Computed values

r²SCAN+rVV10 gives the etch step (*O)2Si(OH)2 + H2O(g) → (*O)Si(OH)3 + *OH (H2O breaking the Si-O back bond, with a neighbouring group of the surface as the proton's relay; once the site has reacted with 1 H2O) on amorphous SiO2 terminated with free OH groups at 1.4 per nm² (at the Si that starts bonded to O at 1.61, O at 1.63, O at 1.63 and O at 1.64 Å, whose 1.63 Å bond breaks, 1.45 nm² cell) (remark: this method missed its lab check on barriers; a higher saddle may lie on the way; one patch of a glass that a learned potential made; one site of one small amorphous model; other bonds change too; the saddle covers only a later part of the step; the surface is metastable, as it has a lower form) an E(TS) − E(adsorbed reactants) of 2.15 eV and a transition-state energy relative to the separated reactants of 1.44 eV. r²SCAN ΔSCF gives the complex formed by Cu in an interstitial position and substitutional Al on the Hf site (Cu_i–Al_Hf) in monoclinic HfO2 (P21/c) (charge -2, atom: O with 1 Al at 1.87 Å, 1 Cu at 2.01 Å and 2 Hf at 2.13 to 2.16 Å, 1.9 Å from the defect) (remark: such values missed their lab check) an O 1s BE shift referenced to the same crystallographic site in the pristine host of -0.60 eV, an O 1s XPS chemical shift vs. the mean of all oxygen sites in the defect-free crystal of -0.84 eV, an O 1s BE shift due to initial-state effects, relative to the same lattice site in the pristine bulk of -0.37 eV and a core-hole screening component of the oxygen 1s XPS chemical shift vs. the same crystallographic site in the defect-free crystal of -0.23 eV.